Calculated properties

We ran r²SCAN on Ge impurity in strained Si(001) under H (ε = −1.5%, Δμ_H = −0.08 eV) and found that its surface free energy is 0.353 J m-2, its critical Δμ for surface clearing is -1.05 eV, its distance in μ from phase coexistence is 0.062 eV and its segregation energy E<sub>seg</sub> is -0.0166 eV.

We ran our DFT code (r2SCAN) on Si in Ge(001) at +1.2% strain under Bi at Δμ = −0.08 eV and found that its surface free energy is 0.390 J m-2, its critical Δμ for surface clearing is -0.756 eV, its mean surface stress is -0.263 N/m, its distance in μ from phase coexistence is 0.68 eV and its segregation energy E<sub>seg</sub> is 0.0880 eV.

We ran VASP (PBE) on Sn impurity in strained Ge(001) under Bi (ε = −3%, Δμ_Bi = −0.25 eV) and found that its surface free energy is 0.561 J m-2, its mean surface stress is -0.410 N/m, its distance in μ from phase coexistence is 0.25 eV and its segregation energy E<sub>seg</sub> is -0.172 eV.

When SrZrN<sub>2</sub> (space group R-3m, No. 166) is calculated with r2SCAN, for its lowest face, the surface energy is 0.78 J m-2 and the ionisation potential (IP) of the facet is 2.98 eV.